Computed values

crystal & case & functional & remark & result \\
\hline
the reaction HCOOH* → HCOO* + H* on Ir(111) precovered with 1.9 hfac per nm² & 1.61 nm² cell, hfac: hexafluoroacetylacetonate & harmonic transition-state theory on RPBE//rev-vdW-DF2 & - & 300 °C reverse rate constant per site at unit coverages, log10(k/s⁻¹) 7.4 \\
reaction Ni(dmap)* → Ni* + dmap* on Al/Ni-terminated NiAl(110) precovered with 5.3 Al(CH3) per nm² & 0.94 nm² cell, dmap: 1-dimethylamino-2-propoxide & harmonic transition-state theory on RPBE//rev-vdW-DF2 & an adsorbed state may be short-lived; the saddle has no imaginary mode on a rigid slab; a lower path may have been missed; DFT didn't follow the whole path & 300 °C reverse rate constant per site at unit coverages, log10(k/s⁻¹) -2.1 \\
SiH3SiH2SiH2* → SiH3SiH2* + SiH2* on the Sc/Si-terminated ScSi(010) surface (lattice parameters c < a < b) & - & harmonic transition-state theory on rev-vdW-DF2 & this method missed its lab check on barriers & 300 °C reverse rate constant per site at unit coverages, log10(k/s⁻¹) 3.6 \\
reaction Ru(C6H6)(chd)* → Ru(cyclo[CH2CHCHCHCHCH])(C6H6)* + H* on Ru(10-11) & chd: 1,3-cyclohexadiene & harmonic transition-state theory on optB88-vdW//rev-vdW-DF2 & the same calculation in rev-vdW-DF2 missed its lab check on barriers; an adsorbate's ring lies on the surface, and has nearly left its metal & 300 °C reverse rate constant per site at unit coverages, log10(k/s⁻¹) -24.0 \\
Cl elimination from adsorbed SiCl4 to adsorbed SiCl3 on Si-terminated ZrSi2(021) (lattice axes c < a < b) & - & harmonic transition-state theory on RPBE//rev-vdW-DF2 & DFT didn't follow the whole path & 300 °C reverse rate constant per site at unit coverages, log10(k/s⁻¹) -3.2; log₁₀ of the surface reaction probability per collision from the gas phase at 300 °C -12.0 \\
dissociation of adsorbed SiClI3 into adsorbed SiClI2 and I on the Co/Si-terminated CoSi2(110) surface & - & harmonic transition-state theory on RPBE//rev-vdW-DF2 & - & 300 °C reverse rate constant per site at unit coverages, log10(k/s⁻¹) 0.1; log₁₀ of the surface reaction probability per collision from the gas phase at 300 °C -7.4 \\
reaction MoH2Cp2* + O* → MoH2(Cp)* + cyclo[CH(O)CHCHCHCH]* on Mo(111) & - & harmonic transition-state theory on RPBE//rev-vdW-DF2 & the barrier may be far too high, as the path may not begin at the reactant's lowest pose; DFT didn't follow the whole path & 300 °C reverse rate constant per site at unit coverages, log10(k/s⁻¹) -1.3 \\
dissociation of adsorbed CHNH into adsorbed CNH and H on the Si/Ti-terminated Ti5Si3(0001) surface & - & harmonic transition-state theory on RPBE//rev-vdW-DF2 & the program warned about an electronic state; an adsorbed atom has sunk below the surface; the barrier may be too low, as DFT didn't follow the whole path & 300 °C reverse rate constant per site at unit coverages, log10(k/s⁻¹) -0.1 \\
SiHBr3* dissociation to SiHBr2* + Br* over the hexagonal MoSi2(10-11) surface with Si termination & - & harmonic transition-state theory on r2SCAN+rVV10//rev-vdW-DF2 & the same calculation in rev-vdW-DF2 missed its lab check on barriers; the surface itself rearranges; a bond is so stretched that an adsorbate may be little more than its pieces; the saddle is mainly another motion than the bond's breaking; further bonds break past the saddle & 300 °C reverse rate constant per site at unit coverages, log10(k/s⁻¹) -2.8 \\
SiH3Cl* → SiH2Cl* + H* step on a CoSi(100) slab with Co/Si termination and 1.3 iPr-amd per nm² already adsorbed & 1.56 nm² cell, iPr-amd: N,N'-diisopropylacetamidinate & harmonic transition-state theory on rev-vdW-DF2 & this method missed its lab check on clean surfaces' barriers & 300 °C reverse rate constant per site at unit coverages, log10(k/s⁻¹) 8.3; decadic logarithm of the reactive sticking coefficient at 300 °C in the absence of blocking by the layer 0.0 \\
Zn(C2H5)(acac)(ads) → Zn(acac)(ads) + C2H5(ads) over Co(0001) & acac: acetylacetonate & harmonic transition-state theory on rev-vdW-DF2 & this method missed its lab check on barriers & 300 °C reverse rate constant per site at unit coverages, log10(k/s⁻¹) 6.8; log₁₀ of the surface reaction probability per collision from the gas phase at 300 °C 0.0 \\
the reaction AlH2(acac)* → AlH(acac)* + H* on Al-terminated Ni2Al3(10-11) & acac: acetylacetonate & harmonic transition-state theory on r2SCAN+rVV10//rev-vdW-DF2 & the same calculation in rev-vdW-DF2 missed its lab check on barriers & 300 °C reverse rate constant per site at unit coverages, log10(k/s⁻¹) 9.6; log₁₀ of the surface reaction probability per collision from the gas phase at 300 °C 0.0 \\
SiH2I2(a) → SiH2I(a) + I(a) on Si-terminated NbSi2(10-12) predosed to a coverage of 16.3 F atoms/nm² & A = 1.53 nm² & harmonic transition-state theory on RPBE//rev-vdW-DF2 & the surface itself rearranges; the layer rearranges into a higher form than its reference, and a lower one may exist; an adsorbed state may be short-lived; the layer has a lower arrangement that the search missed; may include a further rebuilding of the surface; only an estimate, as no saddle converged & 300 °C reverse rate constant per site at unit coverages, log10(k/s⁻¹) 6.6 \\
ligand dissociation step on Rh(100) (BH2OC(CF3)(CHC(CF3)(O))* → hfac* + BH2*) & hfac: hexafluoroacetylacetonate & harmonic transition-state theory on RPBE//rev-vdW-DF2 & - & 300 °C reverse rate constant per site at unit coverages, log10(k/s⁻¹) 0.4; log₁₀ of the surface reaction probability per collision from the gas phase at 300 °C -7.1 \\
the reaction AlH(CH3)2* → AlH(CH3)* + CH3* on Al/Sc-terminated Al3Sc(111) precovered with 10.3 Sc per nm² & 1.16 nm² cell & harmonic transition-state theory on optB88-vdW//rev-vdW-DF2 & the same calculation in rev-vdW-DF2 missed its lab check on clean surfaces' barriers; an adsorbed state may be short-lived; the program warned about an electronic state; further bonds break past the saddle & 300 °C reverse rate constant per site at unit coverages, log10(k/s⁻¹) 9.8 \\
reaction Ni(CH2CHCH)* → Ni* + CH2CHCH* on Ni-terminated δ-Ni2Si(100) (axes b < a < c) precovered with 8.6 SiCl per nm² & A = 1.05 nm² & harmonic transition-state theory on rev-vdW-DF2 & this method missed its lab check on clean surfaces' barriers; the layer rearranges into a lower form than its reference; the surface itself rearranges; the layer rearranges into a higher form than its reference, and a lower one may exist; the layer has a lower arrangement that the search missed; the barrier may be far too high, as the path may not begin at the reactant's lowest pose; the saddle has no imaginary mode on a rigid slab & 300 °C reverse rate constant per site at unit coverages, log10(k/s⁻¹) 6.9 \\